Simulation summary

When the reaction H3PO4 + Si(OSiH3)3(NHSiH3) → SiH3(NH2) + Si(OSiH3)3(OP(O)(OH)2) in water (undissociated solutes at 1 mol L⁻¹ in pure water, no explicit solvent molecules) is calculated with ωB97M-V/SMD//B3LYP-D4 (remark: checked against only a few measurements), the reaction Gibbs energy ΔrG at 25 °C is -27.6 kJ/mol and the electronic reaction energy ΔE is -37.1 kJ/mol.
When the reaction Si(OH)3(OCH3) + H2O → CH3OH + Si(OH)4 in aqueous solution (undissociated solutes at 1 mol L⁻¹ in pure water, no explicit solvent molecules) is calculated with ωB97M-V/C-PCM//B3LYP-D4 (remark: checked against only a few measurements), the reaction Gibbs energy ΔrG at 25 °C is -9.3 kJ/mol.
We ran ωB97M-V/C-PCM//B3LYP-D4 on the aqueous reaction H3PO4 + [Si(OH)3(OIn(OH)3)]⁻ → [P(O)(OH)2(OIn(OH)3)]⁻ + Si(OH)4 (undissociated solutes at 1 mol L⁻¹ in pure water, no explicit solvent molecules) (remark: checked against only a few measurements) and found that its reaction Gibbs energy ΔrG at 25 °C is -42.7 kJ/mol.
We ran ωB97M-V/C-PCM//B3LYP-D4 on the reaction HF + Ge(OH)(GeH3)(SiH3)2 → GeF(OH)(GeH3)(SiH3) + SiH4 in aqueous solution (undissociated solutes at 1 mol L⁻¹ in pure water, no explicit solvent molecules) (remark: checked against only a few measurements) and found that its reaction Gibbs energy ΔrG at 25 °C is -57.6 kJ/mol.
When the reaction H3PO4 + Si(OH)2(NHSiH3)(CH2SiH3) → SiH3(NH2) + Si(OH)2(CH2SiH3)(OP(O)(OH)2) in water (undissociated solutes at 1 mol L⁻¹ in pure water, no explicit solvent molecules) is calculated with r2SCAN-D4/SMD//B3LYP-D4 (remark: checked against only a few measurements), the reaction Gibbs energy ΔrG at 25 °C is -38.5 kJ/mol.
When the reaction H3PO4 + SiH3(OSiH3) → P(O)(OH)2(OSiH3) + SiH3(OH) in aqueous solution (undissociated solutes at 1 mol L⁻¹ in pure water, no explicit solvent molecules) is calculated with PBE0-D3(BJ)/SMD//B3LYP-D4 (remark: checked against only a few measurements), the reaction Gibbs energy ΔrG at 25 °C is 8.9 kJ/mol.
When the transformation of Zr(OH)3(OZr(OH)3) into Zr(OH)3(OS(O)2(OH)) by aqueous H2SO4 with release of Zr(OH)4 (undissociated solutes at 1 mol L⁻¹ in pure water, no explicit solvent molecules) is calculated with r2SCAN-D4/SMD//B3LYP-D4 (remark: checked against only a few measurements), the reaction Gibbs energy ΔrG at 25 °C is -27.6 kJ/mol.
When the reaction SiF2(OSiH3)2 + NH2OH → SiF2(ONH2)(OSiH3) + SiH3(OH) in aqueous solution (undissociated solutes at 1 mol L⁻¹ in pure water, no explicit solvent molecules) is calculated with PBE0-D3(BJ)/SMD//B3LYP-D4 (remark: checked against only a few measurements), the reaction Gibbs energy ΔrG at 25 °C is 25.0 kJ/mol.